Computed values

Crystal	Symmetry	System	Functional	Result
MnCo2Zn3	Cmmm	+0.5% (001) biaxial strain	r2SCAN	mean density of states in a window of roughly ±0.2 eV centred on E_F 0.486 states/eV per atom; spin polarization ratio near the Fermi energy -50.35 %; largest local magnetic moment (spin contribution) 3.453 Bohr magnetons
TaO2 (tantalum(IV) oxide)	R-3m	-	r²SCAN+D3(BJ)	mean density of states in a window of roughly ±0.2 eV centred on E_F 0.733 states/eV per atom; elastic stiffness coefficient c11 120.7 GPa; elastic stiffness coefficient c12 273.1 GPa; elastic stiffness coefficient c13 30.49 GPa; elastic stiffness coefficient c33 44.26 GPa; elastic stiffness coefficient c44 11.38 GPa
GaSn	P-6m2	-	MS-PBEl	mean density of states in a window of roughly ±0.2 eV centred on E_F 0.475 states/eV per atom
Ba4Mg3Li	P4/mmm	-	PBEsol	mean density of states in a window of roughly ±0.2 eV centred on E_F 0.980 states/eV per atom; G_Hill 9.38 GPa; E_VRH 23.43 GPa; elastic stiffness coefficient c11 20.78 GPa; elastic stiffness coefficient c12 14.37 GPa; elastic stiffness coefficient c13 11.39 GPa
Cd3BeS3Se	P4/mmm	-	r2SCAN	mean density of states in a window of roughly ±0.2 eV centred on E_F 0.072 states/eV per atom
Hf5MoCo4	P4/mmm	+3% shear, axes [100] and [001]	v2-sregTM	mean density of states in a window of roughly ±0.2 eV centred on E_F 0.660 states/eV per atom; spin polarization ratio near the Fermi energy 35.55 %; largest local magnetic moment (spin contribution) 1.214 Bohr magnetons
PdCu2Li2	R-3m	-	WC	mean density of states in a window of roughly ±0.2 eV centred on E_F 0.263 states/eV per atom
Ti3V2N4	C2/m	under an applied pressure of 4 GPa	BLYP	mean density of states in a window of roughly ±0.2 eV centred on E_F 0.332 states/eV per atom